Computed values

| formula | space group | system | method | remark | result |
|---|---|---|---|---|---|
| gas-phase ion-pair formation e⁻ + Li(allyl) → Li⁺ + allyl⁻ + e⁻ | - | - | ωB97M-V//ωB97X-D3(BJ) | not checked against measurements | reaction threshold energy from thermochemistry at 0 K 7.09 eV |
| H-covered 2×2 GaN(0001) with adsorbed N adatoms | - | reaction GaCl3(g) + H* → GaCl2* + HCl(g) (exchange with a surface group; the molecule's Cl atom bonds to the surface group's H atom, and the rest of the molecule stays on the surface) at a surface N adatom, surface cell area 1.05 nm² | rev-vdW-DF2//r²SCAN+rVV10 | not checked against measurements | E_ads before reaction (negative = bound) -2.83 eV; overall reaction energy, from separated reactants to separated products 0.52 eV; reaction energy from separated reactants to adsorbed products, before desorption 0.12 eV; desorption energy E_des (gaseous product) 0.40 eV |
| adsorbate-free Pt(111) | - | C atom (in C8H10O2Ru; bonded to 3 H and C; one of 2 alike) of the adsorbed product of the step Ru(dmbd)(CO)3 → Ru(dmbd)(CO)2* + CO* (dmbd = 2,3-dimethylbutadiene), at a coverage of 0.94/nm² | PBEsol ΔSCF on r²SCAN+rVV10 geometries | its lab check passed, but had no case like this; the program warned about the relaxation's electronic state; the product may have lower forms | C 1s core-electron binding energy (CEBE) from E_F on a scale anchored to one measured line 284.04 eV |
| isolated neutral O–Si atom pair | - | lowest electronic state found, relative to the separated-atom limit | scalar-relativistic ωB97M-V | not checked against measurements | pair potential V(r) at r = 0.35 Å 787.1 eV; pair potential V(r) at r = 0.4 Å 554.3 eV; pair potential V(r) at r = 0.45 Å 401.2 eV; pair potential V(r) at r = 0.5 Å 298.3 eV; pair potential V(r) at r = 0.6 Å 177.7 eV; pair potential V(r) at r = 0.7 Å 113.9 eV |
| surface step AlH3Br* + TaBr4* → TaHBr4* + AlH2Br* on the aluminum-terminated (110) face of Al3Ta | - | - | r²SCAN+rVV10//rev-vdW-DF2 | this method puts whole depositions too far uphill | reaction energy with each species adsorbed separately 0.08 eV |
| gas-phase oxidative addition Ir(C2H4)Cp + HI → IrH(C2H4)CpI | - | - | ωB97X-D3(BJ) | - | Hirshfeld stockholder charge of the first reactant's iridium atom 0.16 e; separation between the I and H atoms of the second reactant's reacting bond 1.61 Å; I-H Mayer BO (reacting bond, reactant 2) 0.99; Hirshfeld charge on I in the second reactant -0.06 e |
| c-[C(CHC)CH(O)CCHCHCH]* + O* → c-[C(CHC)CCHCHCCH(O)]* + OH* on Ru(10-15) | - | - | harmonic transition-state theory on rev-vdW-DF2 | this method missed its lab check on barriers | log10 of the site-normalized forward rate constant in s⁻¹ at unit coverages, 200 °C -4.4; log10 of the site-normalized forward rate constant in s⁻¹ at unit coverages, 300 °C -1.4; log10 of the site-normalized forward rate constant in s⁻¹ at unit coverages, 400 °C 0.8; log₁₀(k_−1/s⁻¹), reverse step, per site with θ = 1 for each reacting adsorbate, T = 300 °C 2.4 |
| gas-phase reaction SeH(NMe2) → Se + HNMe2 | - | - | PBE0-D3(BJ) | not checked against measurements; the products need a change of spin | enthalpy of activation at 298 K (one step) 133.5 kJ/mol; one-step entropy change on activation at 298 K and 1 bar -3 J/(mol K) |
| the aqueous cleavage of the Si-O bond of Si(OSiH3)2F-OSiH3 (a cluster model of SiO2) by water (helped by F⁻) | - | 3 further explicit waters, etchant at 1 mol/L, associative path | PBE0-D3(BJ)/SMD//B3LYP-D4 | this method missed its lab check; the change with temperature is unreliable | log10 of the per-bond transition state theory rate in s⁻¹ at 80 °C in 1 M etchant 3.2 |
| SiC | P63mc | (1,2) stacking fault on (0001), polytype 4H, Zhdanov numbers along the outward normal of the Si face, one fault per 48 Å | r2SCAN meta-GGA | not checked against measurements; a shift away from the gap comes only from the repetition | computed band gap reduction -0.023 eV; ΔE_v relative to the perfect crystal 0.008 eV; ΔE_c relative to the perfect crystal (positive = higher in energy) 0.031 eV |
| coherently strained In0.5Al0.5As on In0.5Ga0.5As(001) | - | mean line of the regular Ga atoms inside the In0.5Ga0.5As in a stack | r²SCAN ΔSCF on HSE06 geometries | one small model of the interface; the alloy is an ordered stand-in | Ga 2p binding-energy shift from gaseous GaCl3, with the solid referenced to the VBM of In0.5Ga0.5As and the gas to the vacuum level -9.33 eV |
| amorphous Al2O3 with 7.2 OH per nm² | - | C atom (bonded to 3 H and Al; one of 3 alike) of intact adsorbed AlMe3, coverage 0.90 per nm² | PBEsol ΔSCF on r²SCAN+rVV10 geometries | its lab check passed, but had no case like this; one small patch, and a learned potential made the glass; the surface is metastable, as it has a lower form; at best metastable, as a reacted form is lower; a bond of the surface opens | C 1s XPS binding energy referred to the vacuum level of the surface before adsorption and calibrated to a single measured peak 287.93 eV |
| bare Cu(111) substrate | - | ordered monolayer of the carboxylic acid C12H25NO2 (R-COOH → RCOO* + ½ H2, R = 11-aminoundecyl), 2-molecule cell, 5.21 molecules/nm² | rev-vdW-DF2 | this kind of calculation missed its lab check | film thickness from the topmost atom of the uncoated substrate to the topmost atom of the monolayer, ignoring hydrogen 16.0 Å |
| the aqueous conversion of [Y(C3H2O4)(H2O)5]⁺ (capped trigonal prismatic, singlet, ligand bound by 2 carboxyl O) to [Y(C3H2O4)(H2O)7]⁺ (square antiprismatic, singlet, ligand bound by 1 carboxyl O) | - | balanced by liquid water; ligand, in any protonation state: malonate | ωB97M-V/SMD//B3LYP-D4 with 12 explicit outer waters and a learned potential's vibrations | not checked against measurements; unsure by about 10 kJ/mol | standard free energy change ΔG° at 25 °C 20.0 kJ/mol |
| polar orthorhombic (Pca21) ZrO2 with Lu on 6.25% of the cation sites and compensating vacancies on 1.56% of the O sites | - | (001) film at 0% biaxial strain, one quasi-random Zr30Lu2O63 cell, single domain, axis 1 the long one and 3 along the polarization as counted from fluorite | GGA-PBEsol | not checked against measurements | piezoelectric modulus d33,f of a laterally clamped film along the surface normal -3.69 pm/V |
| a regular In-O bond near the interface of amorphous SiO2 on amorphous InGaZnO4 (model 2) | - | 0.4 Å into the amorphous SiO2 from interface 1, total charge 0, reaction: among the atoms of In-O + HCl, a step that breaks In-O, In-O and In-O and forms In-O, In-O, In-Cl and Zn-O | HISS | one path at one site in one model; an end point may not be fully relaxed; may include a change elsewhere in the stack; the path dips below its end; not checked against measurements | final-state energy relative to the isolated neutral site and gas-phase HCl 1.04 eV |
| Pca2_1 HfO2 (001) slab in vacuum (4 cation layers) | - | polar axis: c, adsorbed H2O: 2 per face, cell area: 26 Å² | r²SCAN+rVV10 | not checked against measurements; it may have no barrier to the lower form; only metastable | average metal–oxygen bond distance for O bonded to 4 cations at the positively poled surface 2.20 Å; average Bader charge on O atoms bonded to 4 cations at the positively polarized surface -1.34 e; mean metal–OH distance for OH bonded to 2 metal atoms at the positive polar face 2.19 Å; mean Bader charge of μ_2-OH on the face at the positive end of the polarization -0.70 e |
| Al on Zr's site in amorphous Zr61Ni39 | - | mean over sites | RPBE on r²SCAN geometries | not checked against measurements; a learned potential made the glass; only 1 site gave a value; sites were chosen for an easy hop of the host's atom | vacancy binding energy, E_b, with a neighbouring Zr vacancy (positive if attractive) 0.03 eV |
| Zr(NMe2)4 adsorbed on a free monolayer of MoS2 | - | coverage 0.72 per nm², intact | r²SCAN+rVV10 | - | shortest bond from adsorbate Zr to surface S 3.35 Å; largest Zr-N bond length change upon adsorption 0.028 Å |
| amorphous In2O3 (a-In2O3) | - | In atom (with a share of the trapped electrons; neighbours O at 2.12, 2.17, 2.23 and 2.30 Å; nearest metal In at 3.02 Å; 2.59 Å from the defect) at interstitial H (charge -1; as a hydroxyl; nearest metals In at 2.6 Å, In at 2.7 Å, In at 2.7 Å, In at 2.8 Å and In at 2.9 Å) | HSE06 ΔSCF on r²SCAN geometries | not checked against measurements; a learned potential made the glass; it may ionize in a larger cell; metals trap two of the electrons, and in HSE06 such forms are almost never as stable as charge +1; without the cell's charged background, about 0.2 eV higher per unit of positive charge | E_B(In 3d) − ⟨E_B(In 3d, defect-free film)⟩ -0.55 eV |
| gaseous IrO4 | - | name: iridium tetroxide | ωB97X-D3(BJ) | - | zero point energy (ZPE) 0.333 eV; harmonic wavenumber of the lowest-frequency vibration 213 cm^-1; highest harmonic frequency 1025 cm^-1 |
| clean molybdenum (110) surface | - | Mo(CO)6 adsorbed on a full inhibitor layer of trimethylamine (bound by NMe3 → C3H8N* + ½ H2; 3.3 per nm²), less one molecule per cell,, 1.54 nm² surface unit cell | transition-state theory on r²SCAN+rVV10 | not checked against measurements; with estimated vibrations | Arrhenius desorption activation energy of the intact molecule at 250 °C 0.78 eV; log10 of the desorption prefactor of the molecularly adsorbed species in s⁻¹ at 250 °C 20.5; decadic logarithm of the molecular desorption rate constant in s⁻¹ at 150 °C 11.2; decadic logarithm of the molecular desorption rate constant in s⁻¹ at 250 °C 13.0 |
| initially bare Si0.5Ge0.5(100), with buckled dimers (p(2×2)), after adsorbing 9.8 Br per nm² | - | surface unit cell of 1.23 nm² | r²SCAN+rVV10 | a rebuilt layer, which a real surface needn't reach; one random arrangement of the alloy; this method missed its lab check on level shifts | shift of the vacuum level from the unmodified surface, relative to the potential deep in the slab 0.13 eV |
| amorphous In-Ga-Zn oxide (In:Ga:Zn = 1:3:6) | - | O atom (neighbours Zn at 1.89 Å (which has 4 O), In at 2.03 Å (4 O), In at 2.06 Å (6 O); 3.86 Å from the defect) at an O vacancy (charge +1; the missing O was bonded to 1 In, 1 Ga and 1 Zn; nearest metals In at 2.1 Å, Ga at 2.2 Å, Zn at 2.4 Å, Zn at 3.2 Å and Ga at 3.2 Å) | r2SCAN meta-GGA | a learned potential made the glass; it may ionize in a larger cell; this form is never the stable one in HSE06 | integrated s spin density within the atom's PAW sphere 0.004 electrons; spin-up minus spin-down p occupancy of the atom's PAW sphere 0.038 electrons |
| polar orthorhombic (Pca21) HfO2 with Ba on 9.38% of the cation sites and compensating vacancies on 4.69% of the O sites | - | σ = 0, Hf29Ba3O61 SQS (one configuration), homogeneous P reversal through Pbcm, O anions traversing the metal planes | HSE06 on r²SCAN+rVV10 geometries | not checked against measurements; a more distorted form of the stress-free polar phase is lower; includes an atom's hop to another site | ΔE_sw (switching barrier) 116.5 meV per formula unit |
| the reaction Mo((CH3)3CN)2(N(CH3)2)N* → Mo((CH3)3CN)2(N(CH3)2)* + N* on Mo/N-terminated β-Mo2N(001) | - | - | r²SCAN+rVV10//rev-vdW-DF2 | this method puts whole depositions too far uphill; the program warned about an electronic state | reaction energy with each species adsorbed separately 0.02 eV |
| H elimination from cyclo[CH2CH2CH2CHCHCH]* on Rh(211) to give chd* + H* | - | chd: 1,3-cyclohexadiene | rev-vdW-DF2 | not checked against measurements | reaction energy with each species adsorbed separately -0.35 eV |
| a-Si2N2O surface with 1.7 NH2 nm⁻², 3.4 OH nm⁻² and 3.4 NH nm⁻² | - | reaction N-H* + SiCl4 → N-SiCl3* + HCl, 1.18 nm² surface unit cell | optB88-vdW//r²SCAN+rVV10 | not checked against measurements; its edge-sharing tetrahedra may be unusually reactive; one patch of a glass that a learned potential made; the slab has a lower form | energy of the separated products relative to the separated reactants -0.17 eV |
| TaN(001)/a-HfO2/TaN(001) stack | - | O atom (bonded to 4 Hf at 2.14 to 2.81 Å and 1 Ta at 2.16 Å; 2.0 Å into the amorphous HfO2 from the electrode's outer plane) in a stack | r2SCAN meta-GGA | one small model of the interface | Bader charge on O in the ground state -1.38 e; occupancy gain of the atom carrying the core hole (states within about ±1 eV of E_F) -0.01 |
| tetragonal (P42/nmc) HfO2 with Y on 12.5% of the cation sites and compensating vacancies on 3.12% of the O sites, with the dopants filling adjacent cation planes in turn, normal to the polar phase's a axis | - | supercell of Hf28Y4O62, σ_ij = 0 for all components | r²SCAN+rVV10 | the tetragonal cell is distorted, and is tetragonal only on average | average Born effective charge of Y 3.97 e; average Born effective charge of Hf 5.18 e; average Born effective charge of O -2.60 e |
| one P atom filling a single Rh vacancy 2.3 Å beneath the Al/Rh-terminated (110) facet of RhAl | - | optimized geometry has P off its nominal site | r²SCAN+rVV10 on rescaled rev-vdW-DF2 geometries | the same calculation in rev-vdW-DF2 missed its lab check on pure metals; metastable, as a structure with a displaced host atom lies lower | energy change on replacing one rhodium atom with phosphorus drawn from gaseous PH3 less 3/2 H2, the removed atom going to solid rhodium 2.86 eV; impurity segregation energy, E(this site) − E(same site type 4.3 Å deep) -0.87 eV |
| the gas-phase ligand exchange HfCl4 + Zn(C2H5)2 → Hf(C2H5)Cl3 + Zn(C2H5)Cl | - | - | transition-state theory with Eckart tunneling on PBE0-D3(BJ)//ωB97X-D3(BJ) | not checked against measurements; part of the path wasn't followed, so the barrier may be higher; overstated, as the saddle lies below the reactants | log₁₀ of the second-order rate constant (cm³ molecule⁻¹ s⁻¹) in the infinite-pressure limit at 100 °C -13.0; log₁₀ of the second-order rate constant (cm³ molecule⁻¹ s⁻¹) in the infinite-pressure limit at 200 °C -13.6; log₁₀ of the second-order rate constant (cm³ molecule⁻¹ s⁻¹) in the infinite-pressure limit at 300 °C -13.9; log₁₀ of the second-order rate constant (cm³ molecule⁻¹ s⁻¹) in the infinite-pressure limit at 400 °C -14.1 |